First-principles data

crystal; system; method; remark; vacuum-level shift upon adsorption (vs. the adsorbate-free surface) [eV]
amorphous SiO2 bearing 4.1 OH groups per square nanometer; intact adsorbed HexSH, adsorbed at an areal density of 0.69/nm²; r²SCAN on r²SCAN+rVV10 geometries; "one small patch, and a learned potential made the glass; the surface is metastable, as it has a lower form"; 0.16
hydroxylated α-Al2O3(0001), with 15.3 bridging OH per nm²; intact adsorbed ZnCl2, coverage 0.73 per nm²; r²SCAN on r²SCAN+rVV10 geometries; -; 1.53